Compound & Symmetry & Theory & Remark & Result \\
\hline
IrMnBr6 & C2, No. 5 & DFT (r2SCAN) & the magnetic order is undecided & maximum magnetic moment on an individual atom 4.15 μ_B; μ0M 0.21 T; E(lowest non-FM order) − E(FM) 2 meV per magnetic atom \\
Pd4Ni3 & C2/m, No. 12 & DFT (r2SCAN) & - & maximum magnetic moment on an individual atom 1.06 μ_B; μ0M 0.49 T; absolute value of the spin polarization at EF 73 %; E(lowest non-FM order) − E(FM) 41 meV per magnetic atom \\
TaFeMnMgO6 & R3, No. 146 & r²SCAN+U & - & maximum magnetic moment on an individual atom 4.09 μ_B; E(lowest non-FM order) − E(FM) -89 meV per magnetic atom \\
Al2ZnV & P4/mmm, No. 123 & DFT (r2SCAN) & - & maximum magnetic moment on an individual atom 1.66 μ_B; μ0M 0.00 T; absolute value of the spin polarization at EF 0.00 %; E(lowest non-FM order) − E(FM) -39 meV per magnetic atom \\
GaCrO3 & C2/c & r²SCAN+U & - & maximum magnetic moment on an individual atom 2.44 μ_B; μ0M 0.00 T; E(lowest non-FM order) − E(FM) -6 meV per magnetic atom \\
Ta2Mn3O8 & I41/a, No. 88 & r²SCAN+U & - & maximum magnetic moment on an individual atom 4.30 μ_B; μ0M 0.00 T; E(lowest non-FM order) − E(FM) -20 meV per magnetic atom \\
SnAg2F8 & C2/m, No. 12 & r²SCAN+rVV10 & - & maximum magnetic moment on an individual atom 0.54 μ_B; μ0M 0.00 T; E(lowest non-FM order) − E(FM) -4 meV per magnetic atom \\
Co3H & P63/mmc & DFT (r2SCAN) & - & maximum magnetic moment on an individual atom 2.00 μ_B; μ0M 1.74 T; absolute value of the spin polarization at EF 59 %; E(lowest non-FM order) − E(FM) 147 meV per magnetic atom \\
GaFe2 & Pnma, No. 62 & DFT (r2SCAN) & - & maximum magnetic moment on an individual atom 2.66 μ_B; μ0M 1.56 T; absolute value of the spin polarization at EF 14 %; E(lowest non-FM order) − E(FM) 113 meV per magnetic atom \\
VK2S2F & P-3m1, No. 164 & DFT (r2SCAN) & the magnetic order is undecided & maximum magnetic moment on an individual atom 1.80 μ_B; μ0M 0.19 T; E(lowest non-FM order) − E(FM) 0.0 meV per magnetic atom \\
Cr3Cs2Te6 & C2/m, No. 12 & DFT (r2SCAN) & the magnetic order is undecided & maximum magnetic moment on an individual atom 3.16 μ_B; μ0M 0.26 T; absolute value of the spin polarization at EF 37 %; E(lowest non-FM order) − E(FM) 0.0 meV per magnetic atom \\
InWO4 & P2/c & DFT (r2SCAN) & the magnetic order is undecided & maximum magnetic moment on an individual atom 0.31 μ_B; μ0M 0.00 T; absolute value of the spin polarization at EF 0.00 %; E(lowest non-FM order) − E(FM) -3 meV per magnetic atom \\
CoNi8 & I4/mmm & DFT (r2SCAN) & - & maximum magnetic moment on an individual atom 2.08 μ_B; μ0M 0.97 T; absolute value of the spin polarization at EF 68 %; E(lowest non-FM order) − E(FM) 69 meV per magnetic atom \\
ReNi7 & Fm-3m & DFT (r2SCAN) & - & maximum magnetic moment on an individual atom 0.95 μ_B; μ0M 0.50 T; absolute value of the spin polarization at EF 14 %; E(lowest non-FM order) − E(FM) 41 meV per magnetic atom \\
VSr2Cl6 & C2/m, No. 12 & r²SCAN+U+rVV10 & the magnetic order is undecided & maximum magnetic moment on an individual atom 2.52 μ_B; μ0M 0.15 T; E(lowest non-FM order) − E(FM) 0.0 meV per magnetic atom \\
CoMo5Ta6 & Immm, No. 71 & DFT (r2SCAN) & - & maximum magnetic moment on an individual atom 1.25 μ_B; μ0M 0.00 T; absolute value of the spin polarization at EF 0.00 %; E(lowest non-FM order) − E(FM) -21 meV per magnetic atom \\